Computed values

| Crystal | Symmetry | Case | Functional | Result |
|---|---|---|---|---|
| ScNbPd14 | P4/mmm | neutral Pd vacancy (site 5 of 5), 32-atom cell, from the pure elements | DFT (PBEsol) | ΔEf 1.76 eV |
| MgBeSe2 | Cm | (010) surface, 3.8 Å film | HSE06 hybrid DFT | calculated band gap Eg 4.28 eV |